| Crystal | Space group | Method | CIE 1976 lightness | a* value | b* | Metric chroma C*ab |
|---|---|---|---|---|---|---|
| AuTe2Se | C2/m | r2SCAN+rVV10 | 92 | 0.00 | 0.00 | 0.00 |